Calculated properties

## CaMg2S3 [P-3m1, trigonal]
DD-PBE0 results
calculated lowest direct band-gap energy E_dir: 4.686 eV

## Sb2O5 [Fdd2, orthorhombic], under biaxial strain of +2% in the (001) plane, other dimensions fixed
r²SCAN results
calculated lowest direct band-gap energy E_dir: 1.488 eV